Computed values

trigonal Mg3Hg3Se5Te (space group P3m1) was studied in r²SCAN, where its volumetric mass density equals 5.736 g/cm3, its nearest-neighbor distance averaged over all atoms equals 2.630 Å, its unit-cell edge length a equals 4.349 Å, its c lattice constant equals 21.16 Å and its Hg-site bond length averaged over the 4 nearest neighbours equals 2.715 Å.
Within r²SCAN, hexagonal Y4C2SbP (space group P-6m2) is found to have a volumetric mass density of 5.256 g/cm3, a nearest-neighbor distance averaged over all atoms of 2.649 Å, a unit-cell edge length a of 3.689 Å, a c lattice constant of 14.28 Å and an Y-site bond length averaged over the 3 nearest neighbours of 2.524 Å.
cubic Cr7Ge (space group Pm-3) (biaxially strained by -0.5% in the (001) plane) was studied in r²SCAN, where its volumetric mass density equals 7.834 g/cm3, its nearest-neighbor distance averaged over all atoms equals 2.305 Å, its shortest center-to-vertex distance in the Cr coordination polyhedron equals 2.225 Å, its distance from Cr to its farthest first-shell neighbor equals 2.778 Å and its out-of-plane strain ε_⊥ for the (001) orientation equals 0.278 %.
Within r²SCAN, YSbO3 (space group R3m) is found to have a volumetric mass density of 4.849 g/cm3, a nearest-neighbor distance averaged over all atoms of 2.027 Å, a unit-cell edge length a of 6.221 Å, a c lattice constant of 7.928 Å and an Y-site bond length averaged over the 6 nearest neighbours of 2.294 Å.
Within HSE, monoclinic Au2CdSiSeS2Te (space group Cm) is found to have a volumetric mass density of 6.557 g/cm3, a nearest-neighbor distance averaged over all atoms of 2.322 Å, a unit-cell edge length a of 8.785 Å, a length of lattice vector b of 8.091 Å, a c lattice constant of 7.146 Å and a conventional unit-cell parameter β of 126.6 deg.
Within r²SCAN, Sr2AuP (space group Fm-3m) is found to have a volumetric mass density of 6.304 g/cm3, a nearest-neighbor distance averaged over all atoms of 3.255 Å, a unit-cell edge length a of 7.517 Å and a P-site bond length averaged over the 8 nearest neighbours of 3.255 Å.
Within r²SCAN+D3(BJ), Cu2SiCl6 (space group R3) is found to have a volumetric mass density of 3.319 g/cm3, a nearest-neighbor distance averaged over all atoms of 2.229 Å, a unit-cell edge length a of 6.140 Å, a c lattice constant of 16.91 Å and a Si-site bond length averaged over the 6 nearest neighbours of 2.237 Å.
YCuSnSe3 (space group Ama2) was studied in GGA-PBEsol, where its volumetric mass density equals 6.162 g/cm3, its nearest-neighbor distance averaged over all atoms equals 2.577 Å, its unit-cell edge length a equals 10.40 Å, its length of lattice vector b equals 13.24 Å, its c lattice constant equals 3.977 Å and its average distance from Se to the nearest atom equals 2.440 Å.
Within r²SCAN, tetragonal MgCuGa (space group I4mm) is found to have a volumetric mass density of 5.586 g/cm3, a nearest-neighbor distance averaged over all atoms of 2.618 Å, a unit-cell edge length a of 3.144 Å, a c lattice constant of 9.478 Å and a Cu-site bond length averaged over the 14 nearest neighbours of 2.889 Å.
monoclinic MnRe2FeB4 (space group Pm) was studied in r²SCAN, where its volumetric mass density equals 11.83 g/cm3, its nearest-neighbor distance averaged over all atoms equals 2.028 Å, its unit-cell edge length a equals 4.278 Å, its length of lattice vector b equals 3.021 Å, its c lattice constant equals 5.715 Å and its conventional unit-cell parameter β equals 90.03 deg.
Sc2ZrAuCu2Al3 (space group Amm2) was studied in r²SCAN, where its volumetric mass density equals 6.263 g/cm3, its nearest-neighbor distance averaged over all atoms equals 2.626 Å, its unit-cell edge length a equals 4.050 Å, its length of lattice vector b equals 11.57 Å, its c lattice constant equals 6.635 Å and its Au-site bond length averaged over the 9 nearest neighbours equals 2.701 Å.
Ca2SnO4 (space group I4/mmm) was studied in HSE, where its volumetric mass density equals 4.540 g/cm3, its nearest-neighbor distance averaged over all atoms equals 2.064 Å, its unit-cell edge length a equals 4.008 Å, its c lattice constant equals 11.97 Å and its Sn-site bond length averaged over the 6 nearest neighbours equals 2.015 Å.